DFT results

formula  symmetry  case  theory  remark  result
Mn2PtNi9  Cmmm  -  PBEsol  -  formation enthalpy -0.06 eV/atom
BaIrO2  Cmcm  -  mBEEF  -  DOS near E_F (about ±0.4 eV) 0.328 states/eV per atom
V2WB6  P6/mmm  Mo_V, 1 out of 6  SCAN  doubtful: it includes the strain energy of another functional's geometry  ΔE_sub 1.63 eV
BaZnTiSe4  P4/nbm  (100) slab, film 8.1 angstroms in thickness  HISS  -  conduction band minimum below the vacuum level 3.63 eV
perovskite LiNiH3  -  F_H, 1 out of 24  PBEsol  -  ΔE_sub -2.00 eV
ordered AlP0.5As0.5  P1  -  DD-RSH-CAM  -  calculated maximum gap around the Fermi energy 2.448 eV; calculated energy of the lowest unoccupied state relative to the highest occupied state 2.448 eV
Ca2Pt2GaSn3  Cm  -  r2SCAN  -  DOS near E_F (about ±0.2 eV) 0.302 states/eV per atom; G_H 35.54 GPa; isotropic Young's modulus in the Voigt–Reuss–Hill (VRH) scheme 91.63 GPa; Poisson's ratio from the Hill-averaged bulk and shear moduli 0.289; polycrystalline longitudinal sound velocity 3.755 km s⁻¹; transverse sound velocity v_t of the polycrystalline aggregate 2.045 km s⁻¹
In3GaSe3S  -  isolated sheet  HISS  doubtful  ionization energy 6.67 eV
RbZn2BO3Br2  R32  Hg_Zn, 1 out of 8  PBEsol  -  ΔE_sub 2.43 eV
Hf2MnPd9  P4/mmm  v_Pd^0 (site 2 of 4), supercell size: 24 atoms  HSE06  -  DOS near E_F (about ±0.4 eV) 0.227 states/eV per atom; spin polarization near the Fermi level 0.37 %; net spin magnetisation per cell 9.219 Bohr magnetons; largest single-site spin moment (m_max) 4.547 Bohr magnetons
Cu4TlIn3Te8  C2  -  SOGGA  doubtful: it includes the strain energy of another functional's geometry  ΔE_mix vs. I-42d CuInTe2 and I-42d CuTlTe2 0.655 meV per atom
Ir7Co  Fm-3m  -  r2SCAN  -  DOS near E_F (about ±0.4 eV) 0.848 states/eV per atom; spin polarization near the Fermi level -5.32 %; largest single-site spin moment (m_max) 2.269 Bohr magnetons
K2PdF4  P4/mmm  v_F^0, supercell size: 28 atoms  HSE06  -  calculated energy of the lowest unoccupied state relative to the highest occupied state 2.863 eV; net spin magnetisation per cell 1 Bohr magnetons; largest single-site spin moment (m_max) 0.638 Bohr magnetons
RhSbSe  P213  Sn_Sb, 1 out of 16  MS0  doubtful: it includes the strain energy of another functional's geometry  ΔE_sub 0.79 eV
GaSF  -  v_Ga^0 in a sheet, supercell size: 48 atoms  PBEsol  -  calculated energy of the lowest unoccupied state relative to the highest occupied state 0.210 eV
Hf2Zr2S5Te3  -  sheet  r2SCAN  -  lattice constant a 3.738 Å; b 13.13 Å; thickness t measured between outermost atomic centres 3.905 Å
Pd3AuIn  Cmcm  -  HSE06  -  calculated band-gap energy 0.00 eV
Sc3Pd2Al3Si  P31m  -  PBEsol  -  DOS near E_F (about ±0.4 eV) 0.487 states/eV per atom
In4GaTe5  Immm  (010) surface, 12.3 Å film  HSE12s  doubtful: it includes the strain energy of another functional's geometry  surface energy σ 0.15 J m-2
Ta8Co15IrAl8  F-43m  -  PBEsol  -  DOS near E_F (about ±0.4 eV) 0.596 states/eV per atom; spin polarization near the Fermi level -11.90 %; largest single-site spin moment (m_max) 1.038 Bohr magnetons
CdAlSbS  R3m  -  r2SCAN+SOC  -  m_e* 0.16 m_e
Sr3Zn3Ga  P-1  (110) slab, film 8.4 angstroms in thickness  MS0  -  DOS near E_F (about ±0.2 eV) 0.706 states/eV per atom
Na2AgSbBr6  R3  Ag_Na^0 (site 2 of 2), 40 atoms per supercell, pure elements as reference  HSE06  doubtful: it includes the strain energy of another functional's geometry  formation enthalpy 2.47 eV
TaPd9Ga2  P4/mmm  Hg substituting for Ga, 1 in 8  HSE06  -  DOS near E_F (about ±0.4 eV) 0.287 states/eV per atom